{"compound": "Cd3Zn4Se7", "space_group": "R3", "system": "Cu substituting for Cd, 1 in 6", "method": "r2SCAN+D4", "remark": "doubtful: the moment doesn't fit the electron count, so bands are partly filled on this k-mesh", "net spin moment of the cell [μB]": 0.798, "largest spin moment on one atom [μB]": 0.281}
{"compound": "Fe25Ir2", "space_group": "R3m", "system": "far pair", "method": "HISS", "remark": "doubtful", "net spin moment of the cell [μB]": 74.49}
{"compound": "Y6ScGaN8", "space_group": "R-3m", "system": "neutral Y vacancy (site 3 of 3), 48-atom cell", "method": "r2SCAN+D3(BJ)-ATM", "remark": "doubtful: the moment doesn't fit the electron count, so bands are partly filled on this k-mesh", "net spin moment of the cell [μB]": 2.232, "largest spin moment on one atom [μB]": 0.377}
{"compound": "B-type Sc2O3", "system": "vanadium on the scandium site (site 3 of 3), substitution level 1/12", "method": "PBEsol", "net spin moment of the cell [μB]": 2}
{"compound": "monoclinic AlSBr", "space_group": "C2/m", "system": "neutral sulfur-on-bromine antisite, 36 atoms per supercell", "method": "LDA", "net spin moment of the cell [μB]": 0.967, "largest spin moment on one atom [μB]": 0.345}
{"compound": "alpha-As2Te3", "space_group": "C2/m", "system": "molybdenum on the arsenic site (6-fold site), doped with 8.33% molybdenum", "method": "r2SCAN+rVV10", "net spin moment of the cell [μB]": 3.001, "largest spin moment on one atom [μB]": 2.266}
{"compound": "SrPdBi2O6", "space_group": "R3", "system": "Na substituting for Sr, 1 in 4", "method": "PBEsol", "net spin moment of the cell [μB]": 1, "largest spin moment on one atom [μB]": 0.112}
{"compound": "Ga3SiCN3", "space_group": "Pm", "system": "neutral N-on-Ga antisite (site 1 of 3), 32-atom cell", "method": "LDA", "net spin moment of the cell [μB]": 2, "largest spin moment on one atom [μB]": 0.801}
{"compound": "cinnabar (HgS)", "space_group": "P3221", "system": "Ir substituting for Hg, 1 in 12", "method": "r2SCAN+rVV10", "net spin moment of the cell [μB]": 1, "largest spin moment on one atom [μB]": 0.463}
{"compound": "orthorhombic CuGeO3", "space_group": "Pmma", "system": "Se substituting for Ge, 12.5% Se", "method": "r2SCAN", "remark": "not the ground state", "net spin moment of the cell [μB]": 8, "largest spin moment on one atom [μB]": 0.716}
{"compound": "tetragonal CsLi2BaBr5", "space_group": "P4/mmm", "system": "selenium on the bromine site (6-fold site), substitution level 1/20", "method": "HSE06", "net spin moment of the cell [μB]": 1, "largest spin moment on one atom [μB]": 0.591}
{"compound": "RhPCl2", "system": "tellurium on the phosphorus site in a sheet, substitution level 1/9", "method": "MS1", "net spin moment of the cell [μB]": 1, "largest spin moment on one atom [μB]": 0.268}